Calculated properties

When an O atom (bonded to 3 Ga; 3.11 Å from the defect) at interstitial H (charge -1; as a hydroxyl; nearest metals Ga at 2.3 Å, Ga at 2.6 Å, In at 2.7 Å, Ga at 2.8 Å and Ga at 3.1 Å) in amorphous oxide of In and Ga in the atomic ratio 1:5 is calculated with r2SCAN (remark: such values missed their lab check; a learned potential made the glass; metals trap two of the electrons, and in HSE06 such forms are almost never as stable as charge +1), the nuclear quadrupole coupling constant C_Q of ¹⁷O is -5.56 MHz and the η (EFG) is 0.81. We ran r2SCAN on an O atom (bonded to 3 Ga; 2.83 Å from the defect) at an O vacancy holding two H (charge 0; as two H on metals; the missing O was bonded to 3 Ga; nearest metals Ga at 1.9 Å, Ga at 2.2 Å, Ga at 2.6 Å, Ga at 2.7 Å and Ga at 2.9 Å) in Ga2O3 in the amorphous phase (remark: such values missed their lab check; a learned potential made the glass) and found that its nuclear quadrupole coupling constant C_Q of ¹⁷O is 5.48 MHz and its η (EFG) is 0.31.